Calculated properties

ReMoSe4 (P-6m2) was studied in rev-vdW-DF2, where its cell volume per atom equals 20 Å^3/atom.
Within PET-MAD-S 1.6 (machine-learned potential), HfZrN2 (P-6m2) (-1% uniaxial strain along [0001]) is found to have a cell volume per atom of 12 Å^3/atom.